Crystal  Symmetry  Method  Atomic volume [Å3/atom]
NbS3-I  P-1  r2SCAN+rVV10  19